Simulation summary

formula & space group & case & method & remark & result \\
\hline
wurtzite GaN & P63mc & Ca on Ga's site next to S on N's site, net spin 1 μB at charge +1 and 0 μB at charge 0 & HSE & - & generalized coordinate change ΔQ, charge states +1/0 1.89 amu^½ Å; maximum ionic displacement between the +1 and 0 charge states 0.12 Å \\
β-Ga2O3 & C2/m & N on O's site next to interstitial H, on the O site with 3 Ga neighbours at a mean 1.91 Å, net spin 1 μB at charge +3 and 0 μB at charge +2, in a metastable form at charge +2 & DD-r²SCAN & the pair isn't bound at some charges & generalized coordinate change ΔQ, charge states +3/+2 4.10 amu^½ Å; maximum ionic displacement between the +3 and +2 charge states 0.42 Å \\
4H-silicon carbide & - & Ru in an interstitial position (Ru$_{\mathrm{i}}$), total magnetic moment 1 μB for q = +1 and 0 μB for q = 0, metastable configuration at q = 0 & r²SCAN & one charge is never the lowest (negative U) & generalized coordinate change ΔQ, charge states +1/0 3.79 amu^½ Å; maximum ionic displacement between the +1 and 0 charge states 0.33 Å \\
O interstitial near the interfaces of a ZrO$_{2}$/SiO$_{2}$/Si(001) gate stack & - & 2.4 Å into the amorphous SiO2 from interface 3, the second interface of SiO2 with ZrO2, bonded to 2 Si at charge 0, bonded to 2 Si at charge -2 & HSE & one site in one model; one charge is only metastable; the defect moves or rebonds away from this site; not converged with the cell's size; this method missed its lab check; includes rebonding & offset ΔQ of the potential energy minima in the configuration coordinate diagram, 0/-1 6.8 amu^½ Å \\
c-indium oxide & - & Te substitutional on O (Te$_{\mathrm{O}}$), total magnetic moment 0 μB for q = +6 and 1 μB for q = +5, metastable configuration at q = +6 & HSE & it has rearranged away from the named sites; a lower state was found; one charge is never the lowest (negative U); an unsure charge correction & generalized coordinate change ΔQ, charge states +6/+5 7.30 amu^½ Å; maximum ionic displacement between the +6 and +5 charge states 0.65 Å \\
ZnO (zinc oxide) & - & vacancy–N complex (Vac$_{\mathrm{Zn}}$–N$_{\mathrm{O}}$), N↑ − N↓ equivalent to 1 μB at q = +2 and 2 μB at q = +1 & DD-r²SCAN & one charge is never the lowest (negative U); the same atoms are lower as another defect; it has rearranged away from the named sites & generalized coordinate change ΔQ, charge states +2/+1 12.94 amu^½ Å; maximum ionic displacement between the +2 and +1 charge states 1.81 Å \\
diamond (carbon) & - & divacancy (Vac$_{\mathrm{C}}$–Vac$_{\mathrm{C}}$), N↑ − N↓ equivalent to 1 μB at q = -1 and 0 μB at q = -2 & r²SCAN & the spin is unsure; may be a broken-symmetry spin state & generalized coordinate change ΔQ, charge states -1/-2 0.32 amu^½ Å; maximum ionic displacement between the -1 and -2 charge states 0.04 Å \\
Ge (germanium) & - & In-vacancy complex (Vac$_{\mathrm{Ge}}$–In$_{\mathrm{Ge}}$), N↑ − N↓ equivalent to 0 μB at q = -1 and 1 μB at q = -2 & HISS & it has rearranged away from the named sites; the spin is unsure & generalized coordinate change ΔQ, charge states -1/-2 0.78 amu^½ Å; maximum ionic displacement between the -1 and -2 charge states 0.03 Å \\